Formula	Space group	Theory	Remark	Result
LaNiRhSbP	P4/nmm, #129	r2SCAN	-	bandgap calculated with spin–orbit coupling (SOC) 0.00 eV
YSc2Ga2	P4/mbm, #127	r2SCAN	-	atomic volume 22.0 Å³/atom
TiPd3Au	P-1, #2	r2SCAN	-	formation enthalpy -0.47 eV atom⁻¹
YScAu	P-62m, #189	r2SCAN	-	Fermi-level DOS projected onto Y 4d orbitals (per eV per Y atom) 0.54; Fermi-level DOS projected onto Sc 3d orbitals (per eV per Sc atom) 0.77; Fermi-level DOS projected onto Au 5d orbitals (per eV per Au atom) 0.052
La2Ni2Cu	P4/mbm	r2SCAN	-	ω_p 3.51 eV; v_F,rms 3.43 ×10⁵ m/s; figure of merit ρ_0λ 14.9 ×10⁻¹⁶ Ω m²; minimum unscreened plasma frequency 3.48 eV; largest principal plasma frequency 3.57 eV; ρ × λ (best axis) 13.8 ×10⁻¹⁶ Ω m²
Y2RuAg	P4/mmm	r2SCAN	-	Fermi-level DOS projected onto Y 4d orbitals (per eV per Y atom) 0.53; Fermi-level DOS projected onto Ru 4d orbitals (per eV per Ru atom) 0.36; Fermi-level DOS projected onto Ag 4d orbitals (per eV per Ag atom) 0.045
LiAg2IBr6	P1, #1	r²SCAN+rVV10 shifted to the HSE06 gap	-	calculated absorption onset relative to the band gap 0.02 eV; direct absorption edge (α = 10 μm⁻¹) 1.56 eV; theoretical maximum power conversion efficiency of a 0.5 μm thick solar cell from direct absorption 32.4 %
K3Pr2TmTe6	C2/m, #12	r²SCAN+rVV10	4f levels left out	energy above the ground-state hull 5 meV/atom; theoretical density 5.08 g/cm³; formation enthalpy with spin-orbit coupling -1.640 eV atom⁻¹
HfIr2Pt	P4/mmm, #123	r2SCAN	-	mean Bader charge on hafnium atoms 1.93 e; mean Bader charge on iridium atoms -0.61 e; mean Bader charge on platinum atoms -0.71 e
LaNiCu2	P-1, #2	r2SCAN	-	11 component of the elastic stiffness tensor in Voigt notation 140 GPa; 12 component of the elastic stiffness tensor in Voigt notation 84.3 GPa; 13 component of the elastic stiffness tensor in Voigt notation 74.0 GPa; 22 component of the elastic stiffness tensor in Voigt notation 125 GPa; 23 component of the elastic stiffness tensor in Voigt notation 53.2 GPa; 33 component of the elastic stiffness tensor in Voigt notation 145 GPa
BaMgAl	I4/mmm, #139	r2SCAN	-	volume-normalised absorption cross-section of a small spherical particle in water over 400–700 nm 21 μm²/μm³; volume-normalised absorption cross-section of a small spherical particle in water over 700–1350 nm 6.0 μm²/μm³
BaCo2Sn4O11	C2/c, #15	r²SCAN+U	-	energy above the ground-state hull 0.0 meV/atom; theoretical density 6.62 g/cm³; formation enthalpy with spin-orbit coupling -1.964 eV atom⁻¹
ordered ZrGe0.5Si0.5	P21/m, #11	r2SCAN	-	mean Bader charge on zirconium atoms 1.35 e; mean Bader charge on germanium atoms -1.30 e; mean Bader charge on silicon atoms -1.39 e
Ba2Ga4Al	P21/m, #11	r2SCAN	-	average imaginary part of the interband relative permittivity (800–2500 nm) 35
CuIn2Se3I	Cm, #8	r²SCAN+rVV10	-	m_e* (5° from a*) 0.18 m_0; electron mass transverse to that direction 0.14 m_0
YNi2Ga2B	P4/mmm, #123	r2SCAN	-	nearest-neighbour bond length d(Ni–B) 1.99 Å; nearest-neighbour bond length d(Ni–Ga) 2.44 Å; nearest-neighbour bond length d(Y–B) 2.68 Å